Simulation summary

We ran r2SCAN+rVV10 on KCaP (space group F-43m) and found that its volume is 30.4 Å3/atom.
We ran r2SCAN on Sc4N2S3 (space group Pnna) and found that its clamped-ion permittivity ε∞ computed with the r2SCAN functional is 7.16.